GGA-PBE run on high quartz (SiO2) finished: relative energy vs. the C2 polymorph = -28.28 meV per atom